First-principles data

vdW-DF-cx gives PtIrLaSi2 (P4/nmm) a DOS within ~0.2 eV of EF of 0.344 states/eV per atom.